First-principles data

Compound	Theory	Remark	Thermochemical reaction threshold ΔE(0 K) [eV]
the gas-phase dissociative electron attachment e⁻ + SnCl2(NH2) → SnCl(NH2)⁻ + Cl	PBE0-D3(BJ)//ωB97X-D3(BJ)	not checked against measurements	1.15
the gas-phase dissociative ionization e⁻ + TaF5(PH3) → TaF4(PH3)⁺ + F + 2 e⁻	B2GP-PLYP-D3(BJ)//ωB97X-D3(BJ)	not checked against measurements	12.76
gas-phase dissociative ionization e⁻ + Sc(MeCp)3 → Sc(MeCp)2 + MeCp⁺ + 2 e⁻	B2GP-PLYP-D3(BJ)//ωB97X-D3(BJ)	not checked against measurements; a ground state's spin is unsure	11.19
electron-impact dissociative attachment of RuOBr2 gas forming RuOBr and Br⁻	CCSD(T)//ωB97X-D3(BJ)	not checked against measurements; some of this molecule's thresholds have a large triples correction; a ground state's spin is unsure; spin-contaminated	-0.16